{"formula": "amorphous In-Zn oxide (In:Zn = 1:1)", "case": "In atom (bonded to 5 O; 2.56 Å from the defect) at interstitial H (charge +1; as a hydroxyl; nearest metals Zn at 2.5 Å, Zn at 2.5 Å, In at 2.6 Å, Zn at 2.9 Å and Zn at 2.9 Å)", "xc": "r2SCAN meta-GGA", "remark": "not checked against measurements; a learned potential made the glass; without the cell's charged background, about 0.2 eV higher per unit of positive charge; with the core hole its sign may differ", "In 1s binding energy shift without final-state effects, relative to the In average in the defect-free film [eV]": 0.23, "defect-induced initial-state shift in the In 1s binding energy of the same atom [eV]": 0.34}
{"formula": "amorphous 10:1:1 indium-gallium-zinc oxide", "case": "In atom (bonded to 5 O; 3.01 Å from the defect) at an O vacancy holding one H (charge -1; as H on metal; the missing O was bonded to 3 In and 1 Ga; nearest metals In at 1.8 Å, Ga at 1.9 Å, In at 2.4 Å, In at 2.8 Å and In at 3.4 Å)", "xc": "r2SCAN meta-GGA", "remark": "not checked against measurements; a learned potential made the glass; it may ionize in a larger cell; metals trap two of the electrons, and in HSE06 such forms are almost never as stable as charge +1; without the cell's charged background, about 0.2 eV higher per unit of positive charge; with the core hole its sign may differ", "In 1s binding energy shift without final-state effects, relative to the In average in the defect-free film [eV]": 0.00, "defect-induced initial-state shift in the In 1s binding energy of the same atom [eV]": 0.04}
{"formula": "amorphous In-Ga oxide (In:Ga = 1:2)", "case": "In atom (neighbours O at 2.04, 2.12, 2.15 and 2.30 Å; H at 1.81 Å; nearest metal Ga at 3.25 Å; 1.81 Å from the defect) at interstitial H (charge -1; as H on metal; nearest metals In at 1.8 Å, In at 1.9 Å, Ga at 2.6 Å, Ga at 3.0 Å and Ga at 3.1 Å)", "xc": "r2SCAN meta-GGA", "remark": "not checked against measurements; a learned potential made the glass; usually not the lowest form at this charge; includes a lasting rearrangement of the glass; without the cell's charged background, about 0.2 eV higher per unit of positive charge; with the core hole its sign may differ", "In 1s binding energy shift without final-state effects, relative to the In average in the defect-free film [eV]": 0.26, "defect-induced initial-state shift in the In 1s binding energy of the same atom [eV]": 0.02}
{"formula": "amorphous In-Zn oxide (In:Zn = 5:1)", "case": "In atom (bonded to 6 O; 3.23 Å from the defect) at an O vacancy holding two H (charge +2; as one H on metal and a hydroxyl; the missing O was bonded to 3 In; nearest metals In at 2.0 Å, In at 2.1 Å, In at 2.3 Å, Zn at 3.4 Å and In at 3.6 Å)", "xc": "r2SCAN meta-GGA", "remark": "not checked against measurements; a learned potential made the glass; without the cell's charged background, about 0.2 eV higher per unit of positive charge; with the core hole its sign may differ", "In 1s binding energy shift without final-state effects, relative to the In average in the defect-free film [eV]": 0.25, "defect-induced initial-state shift in the In 1s binding energy of the same atom [eV]": 0.28}
{"formula": "amorphous 5:1:3 indium-gallium-zinc oxide", "case": "In atom (neighbours O at 2.04, 2.20, 2.21, 2.35 and 2.43 Å; H at 1.89 Å; nearest metal Zn at 3.18 Å; 1.89 Å from the defect) at an O vacancy with one H 3.7 Å away (charge +1; as H on metal; the missing O was bonded to 3 In and 1 Zn; the metals nearest to the vacant site are Zn at 1.6 Å, In at 2.1 Å, In at 2.6 Å, Zn at 3.0 Å and In at 3.0 Å)", "xc": "r2SCAN meta-GGA", "remark": "not checked against measurements; a learned potential made the glass; without the cell's charged background, about 0.2 eV higher per unit of positive charge; with the core hole its sign may differ", "In 1s binding energy shift without final-state effects, relative to the In average in the defect-free film [eV]": 0.36, "defect-induced initial-state shift in the In 1s binding energy of the same atom [eV]": 0.43}
{"formula": "amorphous In₂O₃", "case": "In atom (bonded to 6 O; 2.52 Å from the defect) at an O vacancy holding one H (charge +1; as H on metal; the missing O was bonded to 4 In; nearest metals In at 2.3 Å, In at 2.4 Å, In at 2.5 Å, In at 2.5 Å and In at 3.0 Å)", "xc": "r2SCAN meta-GGA", "remark": "not checked against measurements; a learned potential made the glass; without the cell's charged background, about 0.2 eV higher per unit of positive charge; with the core hole its sign may differ", "In 1s binding energy shift without final-state effects, relative to the In average in the defect-free film [eV]": 0.22, "defect-induced initial-state shift in the In 1s binding energy of the same atom [eV]": 0.10}
{"formula": "amorphous In-Ga-Zn oxide (In:Ga:Zn = 2:1:2)", "case": "In atom (neighbours O at 2.08, 2.26, 2.27, 2.28 and 2.31 Å; H at 1.83 Å; nearest metal Ga at 3.22 Å; 1.83 Å from the defect) at interstitial H (charge -1; as H on metal; nearest metals In at 1.8 Å, In at 2.2 Å, Ga at 2.7 Å, Zn at 2.8 Å and Ga at 2.9 Å)", "xc": "r2SCAN meta-GGA", "remark": "not checked against measurements; a learned potential made the glass; usually not the lowest form at this charge; without the cell's charged background, about 0.2 eV higher per unit of positive charge; with the core hole its sign may differ", "In 1s binding energy shift without final-state effects, relative to the In average in the defect-free film [eV]": 0.08, "defect-induced initial-state shift in the In 1s binding energy of the same atom [eV]": -0.45}
{"formula": "amorphous 3:2:1 indium-gallium-zinc oxide", "case": "In atom (bonded to 6 O; 3.29 Å from the defect) at an O vacancy (charge +2; the missing O was bonded to 1 In and 2 Ga; nearest metals Ga at 1.9 Å, Ga at 2.1 Å, In at 2.1 Å, In at 3.3 Å and Ga at 3.5 Å)", "xc": "r2SCAN meta-GGA", "remark": "not checked against measurements; a learned potential made the glass; includes a lasting rearrangement of the glass; without the cell's charged background, about 0.2 eV higher per unit of positive charge; with the core hole its sign may differ", "In 1s binding energy shift without final-state effects, relative to the In average in the defect-free film [eV]": 0.18, "defect-induced initial-state shift in the In 1s binding energy of the same atom [eV]": 0.21}
{"formula": "indium zinc oxide (amorphous, 2 In per 1 Zn)", "case": "In atom (bonded to 5 O; to 6 O without the defect; 2.36 Å from the defect) at an O vacancy (charge 0; the missing O was bonded to 4 In; nearest metals In at 1.4 Å, In at 2.0 Å, In at 2.4 Å, In at 2.8 Å and Zn at 3.7 Å)", "xc": "r2SCAN meta-GGA", "remark": "not checked against measurements; a learned potential made the glass; with the core hole its sign may differ", "In 1s binding energy shift without final-state effects, relative to the In average in the defect-free film [eV]": 0.40, "defect-induced initial-state shift in the In 1s binding energy of the same atom [eV]": 0.37}
{"formula": "amorphous In-Zn oxide (In:Zn = 1:2)", "case": "In atom (bonded to 5 O; to 6 O without the defect; 2.51 Å from the defect) at an O vacancy holding one H (charge +1; as H on metal; the missing O was bonded to 3 In and 2 Zn; nearest metals Zn at 1.9 Å, In at 2.1 Å, In at 2.5 Å, In at 2.7 Å and Zn at 2.7 Å)", "xc": "r2SCAN meta-GGA", "remark": "not checked against measurements; a learned potential made the glass; without the cell's charged background, about 0.2 eV higher per unit of positive charge; with the core hole its sign may differ", "In 1s binding energy shift without final-state effects, relative to the In average in the defect-free film [eV]": 0.41, "defect-induced initial-state shift in the In 1s binding energy of the same atom [eV]": 0.50}
{"formula": "non-crystalline InGaZnO₄ formed by cooling at 270 kelvin per picosecond", "case": "In atom (bonded to 6 O; 3.58 Å from the defect) at an O vacancy with one H 3.0 Å away (charge -1; as H on metal; the missing O was bonded to 1 In, 1 Ga and 1 Zn; the metals nearest to the vacant site are Zn at 1.6 Å, In at 2.0 Å, Ga at 2.5 Å, Zn at 3.1 Å and Zn at 3.5 Å)", "xc": "r2SCAN meta-GGA", "remark": "not checked against measurements; a learned potential made the glass; it may ionize in a larger cell; metals trap two of the electrons, and in HSE06 such forms are almost never as stable as charge +1; includes a lasting rearrangement of the glass; without the cell's charged background, about 0.2 eV higher per unit of positive charge; with the core hole its sign may differ", "In 1s binding energy shift without final-state effects, relative to the In average in the defect-free film [eV]": 0.35, "defect-induced initial-state shift in the In 1s binding energy of the same atom [eV]": 0.32}
{"formula": "amorphous 2:3:1 indium-gallium-zinc oxide", "case": "In atom (bonded to 5 O; 3.95 Å from the defect) at an O vacancy holding one H (charge +1; as H on metal; the missing O was bonded to 1 In and 2 Ga; nearest metals Ga at 1.8 Å, In at 2.2 Å, Ga at 2.5 Å, Ga at 3.4 Å and Ga at 3.8 Å)", "xc": "r2SCAN meta-GGA", "remark": "not checked against measurements; a learned potential made the glass; without the cell's charged background, about 0.2 eV higher per unit of positive charge; with the core hole its sign may differ", "In 1s binding energy shift without final-state effects, relative to the In average in the defect-free film [eV]": -0.11, "defect-induced initial-state shift in the In 1s binding energy of the same atom [eV]": -0.10}
{"formula": "amorphous 3:1:1 indium-gallium-zinc oxide", "case": "In atom (bonded to 5 O and 1 H; to 6 O without the defect; 1.92 Å from the defect) at an O vacancy holding one H (charge -1; as H on metal; the missing O was bonded to 2 In and 2 Zn; nearest metals Zn at 1.9 Å, In at 2.2 Å, In at 2.3 Å, Zn at 2.3 Å and Zn at 3.0 Å)", "xc": "r2SCAN meta-GGA", "remark": "not checked against measurements; a learned potential made the glass; it may ionize in a larger cell; metals trap two of the electrons, and in HSE06 such forms are almost never as stable as charge +1; without the cell's charged background, about 0.2 eV higher per unit of positive charge; with the core hole its sign may differ", "In 1s binding energy shift without final-state effects, relative to the In average in the defect-free film [eV]": 0.14, "defect-induced initial-state shift in the In 1s binding energy of the same atom [eV]": 0.14}
{"formula": "indium gallium oxide (amorphous, 2 In per 1 Ga)", "case": "In atom (with a share of the trapped electrons; neighbours O at 2.11, 2.13, 2.24 and 2.34 Å; nearest metal Ga at 2.64 Å; 2.55 Å from the defect) at interstitial H (charge -1; as a hydroxyl; nearest metals In at 2.5 Å, Ga at 2.6 Å, In at 2.6 Å, In at 2.7 Å and In at 3.3 Å)", "xc": "r2SCAN meta-GGA", "remark": "not checked against measurements; a learned potential made the glass; metals trap two of the electrons, and in HSE06 such forms are almost never as stable as charge +1; without the cell's charged background, about 0.2 eV higher per unit of positive charge; with the core hole its sign may differ", "In 1s binding energy shift without final-state effects, relative to the In average in the defect-free film [eV]": 0.01, "defect-induced initial-state shift in the In 1s binding energy of the same atom [eV]": -0.15}
{"formula": "amorphous 1:3:2 indium-gallium-zinc oxide", "case": "In atom (bonded to 5 O; 3.86 Å from the defect) at an O vacancy holding one H (charge -1; as H on metal; the missing O was bonded to 2 Ga and 1 Zn; nearest metals Ga at 1.6 Å, Zn at 1.7 Å, Ga at 1.9 Å, Ga at 2.9 Å and Zn at 3.4 Å)", "xc": "r2SCAN meta-GGA", "remark": "not checked against measurements; a learned potential made the glass; it may ionize in a larger cell; metals trap two of the electrons, and in HSE06 such forms are almost never as stable as charge +1; without the cell's charged background, about 0.2 eV higher per unit of positive charge; with the core hole its sign may differ", "In 1s binding energy shift without final-state effects, relative to the In average in the defect-free film [eV]": -0.13, "defect-induced initial-state shift in the In 1s binding energy of the same atom [eV]": -0.04}
{"formula": "indium zinc oxide (amorphous, 1 In per 5 Zn)", "case": "In atom (bonded to 4 O; to 5 O without the defect; 2.71 Å from the defect) at an O vacancy (charge +2; the missing O was bonded to 3 In and 1 Zn; nearest metals In at 2.3 Å, In at 2.4 Å, In at 2.7 Å, Zn at 2.8 Å and Zn at 3.2 Å)", "xc": "r2SCAN meta-GGA", "remark": "not checked against measurements; a learned potential made the glass; without the cell's charged background, about 0.2 eV higher per unit of positive charge; with the core hole its sign may differ", "In 1s binding energy shift without final-state effects, relative to the In average in the defect-free film [eV]": 0.56, "defect-induced initial-state shift in the In 1s binding energy of the same atom [eV]": 0.36}
{"formula": "amorphous 1:4:1 indium-gallium-zinc oxide", "case": "In atom (with a share of the trapped electrons; neighbours O at 2.10, 2.14, 2.25, 2.34 and 2.59 Å; nearest metal Ga at 2.91 Å; 1.86 Å from the defect) at an O vacancy with one H 2.6 Å away (charge -1; as H on metal; the missing O was bonded to 1 In and 2 Ga; the metals nearest to the vacant site are Ga at 1.4 Å, In at 1.9 Å, Ga at 2.1 Å, Zn at 3.1 Å and Ga at 3.4 Å)", "xc": "r2SCAN meta-GGA", "remark": "not checked against measurements; a learned potential made the glass; metals trap two of the electrons, and in HSE06 such forms are almost never as stable as charge +1; without the cell's charged background, about 0.2 eV higher per unit of positive charge; with the core hole its sign may differ", "In 1s binding energy shift without final-state effects, relative to the In average in the defect-free film [eV]": 0.05, "defect-induced initial-state shift in the In 1s binding energy of the same atom [eV]": -0.10}
{"formula": "amorphous 1:3:6 indium-gallium-zinc oxide", "case": "In atom (bonded to 5 O and 1 H; to 6 O without the defect; 1.94 Å from the defect) at an O vacancy holding one H (charge -1; as H on metal; the missing O was bonded to 3 In and 1 Zn; nearest metals In at 2.1 Å, Zn at 2.3 Å, In at 2.4 Å, In at 2.4 Å and In at 3.1 Å)", "xc": "r2SCAN meta-GGA", "remark": "not checked against measurements; a learned potential made the glass; it may ionize in a larger cell; metals trap two of the electrons, and in HSE06 such forms are almost never as stable as charge +1; without the cell's charged background, about 0.2 eV higher per unit of positive charge; with the core hole its sign may differ", "In 1s binding energy shift without final-state effects, relative to the In average in the defect-free film [eV]": -0.21, "defect-induced initial-state shift in the In 1s binding energy of the same atom [eV]": 0.06}
{"formula": "amorphous 4:1:1 indium-gallium-zinc oxide", "case": "In atom (neighbours O at 2.17, 2.21, 2.24, 2.25 and 2.26 Å; H at 1.85 Å; nearest metal Ga at 3.20 Å; 1.85 Å from the defect) at an O vacancy with one H 3.7 Å away (charge -1; as H on metal; the missing O was bonded to 4 In; the metals nearest to the vacant site are Ga at 1.7 Å, In at 1.7 Å, In at 1.8 Å, In at 3.2 Å and Zn at 3.6 Å)", "xc": "r2SCAN meta-GGA", "remark": "not checked against measurements; a learned potential made the glass; it may ionize in a larger cell; metals trap two of the electrons, and in HSE06 such forms are almost never as stable as charge +1; without the cell's charged background, about 0.2 eV higher per unit of positive charge; with the core hole its sign may differ", "In 1s binding energy shift without final-state effects, relative to the In average in the defect-free film [eV]": 0.17, "defect-induced initial-state shift in the In 1s binding energy of the same atom [eV]": 0.32}
{"formula": "indium gallium oxide (amorphous, 1 In per 5 Ga)", "case": "In atom (bonded to 6 O; 3.53 Å from the defect) at an O vacancy (charge 0; the missing O was bonded to 3 Ga; nearest metals Ga at 1.4 Å, Ga at 1.8 Å, Ga at 2.2 Å, Ga at 3.4 Å and Ga at 3.4 Å)", "xc": "r2SCAN meta-GGA", "remark": "not checked against measurements; a learned potential made the glass; with the core hole its sign may differ", "In 1s binding energy shift without final-state effects, relative to the In average in the defect-free film [eV]": -0.44, "defect-induced initial-state shift in the In 1s binding energy of the same atom [eV]": -0.04}
{"formula": "amorphous 3:1:2 indium-gallium-zinc oxide", "case": "In atom (bonded to 6 O; 3.84 Å from the defect) at an O vacancy holding two H (charge 0; as two H on metals; the missing O was bonded to 4 In; nearest metals In at 2.1 Å, In at 2.2 Å, In at 2.5 Å, In at 2.5 Å and Ga at 3.6 Å)", "xc": "r2SCAN meta-GGA", "remark": "not checked against measurements; a learned potential made the glass; with the core hole its sign may differ", "In 1s binding energy shift without final-state effects, relative to the In average in the defect-free film [eV]": -0.52, "defect-induced initial-state shift in the In 1s binding energy of the same atom [eV]": -0.04}
{"formula": "amorphous 2:1:3 indium-gallium-zinc oxide", "case": "In atom (bonded to 6 O; 3.54 Å from the defect) at an O vacancy (charge +2; the missing O was bonded to 3 In and 1 Zn; nearest metals Zn at 2.1 Å, In at 2.2 Å, In at 2.4 Å, In at 2.6 Å and In at 3.5 Å)", "xc": "r2SCAN meta-GGA", "remark": "not checked against measurements; a learned potential made the glass; includes a lasting rearrangement of the glass; without the cell's charged background, about 0.2 eV higher per unit of positive charge; with the core hole its sign may differ", "In 1s binding energy shift without final-state effects, relative to the In average in the defect-free film [eV]": -0.06, "defect-induced initial-state shift in the In 1s binding energy of the same atom [eV]": 0.32}
{"formula": "indium gallium oxide (amorphous, 1 In per 1 Ga)", "case": "In atom (neighbours O at 2.08, 2.08, 2.10, 2.14 and 2.28 Å; nearest metal In at 3.03 Å; 2.28 Å from the defect) at an O vacancy (charge +2; the missing O was bonded to 1 In and 2 Ga; nearest metals Ga at 2.1 Å, In at 2.3 Å, Ga at 2.4 Å, Ga at 3.0 Å and In at 3.5 Å)", "xc": "r2SCAN meta-GGA", "remark": "not checked against measurements; a learned potential made the glass; without the cell's charged background, about 0.2 eV higher per unit of positive charge; with the core hole its sign may differ", "In 1s binding energy shift without final-state effects, relative to the In average in the defect-free film [eV]": 0.33, "defect-induced initial-state shift in the In 1s binding energy of the same atom [eV]": 0.48}
{"formula": "indium zinc oxide (amorphous, 1 In per 3 Zn)", "case": "In atom (bonded to 5 O; 3.85 Å from the defect) at an O vacancy holding one H (charge -1; as H on metal; the missing O was bonded to 3 In and 1 Zn; nearest metals In at 1.6 Å, In at 2.0 Å, Zn at 2.3 Å, In at 2.7 Å and In at 3.6 Å)", "xc": "r2SCAN meta-GGA", "remark": "not checked against measurements; a learned potential made the glass; it may ionize in a larger cell; metals trap two of the electrons, and in HSE06 such forms are almost never as stable as charge +1; without the cell's charged background, about 0.2 eV higher per unit of positive charge; with the core hole its sign may differ", "In 1s binding energy shift without final-state effects, relative to the In average in the defect-free film [eV]": -0.21, "defect-induced initial-state shift in the In 1s binding energy of the same atom [eV]": -0.08}